With r2SCAN on HSE06 geometries, we obtain for N on the B site in h-boron nitride (P63/mmc) (at the measured lattice, charge +1, spin 1/2, about D3h symmetry, nucleus: N with 3 N at 1.38 Å, part of the defect and with the most spin) a CQ(¹⁴N) of -6.16 MHz and a local spin population from Voronoi analysis of 0.453 electrons.